Calculated properties

LAK on r²SCAN geometries predicts that an O atom (bonded to 1 In, 2 Ga and 1 Zn; 3.53 Å from the defect) at interstitial H (charge -1; as a hydroxyl; nearest metals Zn at 2.5 Å, Ga at 2.7 Å, Ga at 2.8 Å, Zn at 2.8 Å and In at 2.9 Å) in a-InGaZnO4 model prepared by cooling at 3 K/ps (remark: such values missed their lab check; a learned potential made the glass; metals trap two of the electrons, and in HSE06 such forms are almost never as stable as charge +1) has an electric quadrupole coupling constant C_Q of the O-17 nucleus of 2.92 MHz.
DD-PBE0 predicts that H at an interstitial site in amorphous In-Ga-Zn oxide (In:Ga:Zn = 1:2:1 at. ratio) (Fermi level at the conduction band minimum, against ½H2) (remark: a learned potential made the glass; not checked against measurements; some of its traps are shallow in r2SCAN, and may ionise in a larger cell) has a standard deviation of the site-dependent formation energy for the charge state q = -1 of 0.39 eV.